GGA-PBEsol run on single Pt atom adsorbed at a close-packed step of V(110) (remark: the same calculation in r2SCAN+rVV10 missed its lab check on barriers; the program warned about an electronic state) finished: descent saddle-point energy for the exchange mechanism, relative to the upper-edge adsorption site = 0.369 eV, Ehrlich–Schwoebel barrier for exchange (step-descent saddle energy minus terrace saddle energy) = 0.056 eV